DFT results

Calculations on a defect pair of nitrogen substituting for oxygen and an oxygen vacancy in cubic Y2O3 (space group Ia-3, no. 206) (charge 0, spin 1/2, about C1 symmetry, nucleus: Y with 4 O at 2.19 to 2.38 Å and 1 N at 2.20 Å, 3.71 Å from the atom with the most spin) with DFT-HSE06 (remark: hardly checked against measurements for such a metal; the orbital term is left out, and may be large; the isotropic part lacks core polarization) yield a smallest-magnitude principal component of A(⁸⁹Y) of -11.4 MHz, an intermediate-magnitude principal component of A(⁸⁹Y) of -11.6 MHz and a ⁸⁹Y HFC principal value (largest in magnitude) of -22.3 MHz.